Computed values

ωB97M-V//PBE0-D3(BJ) predicts that gaseous [Mo(OMe)5]2 (remark: spin-contaminated; a ground state's spin is unsure) has a ground-state multiplicity of 1.